DFT-PBEsol gives CeIn2 (Cmmm) a bulk modulus of 62 GPa.